{"formula": "intermetallic Ag4Al3", "sg": "R-3m, rhombohedral", "case": "(11-20) slab, 5.8 Å thin film", "xc": "DFT (PBEsol)", "vacuum work function [eV]": 4.22}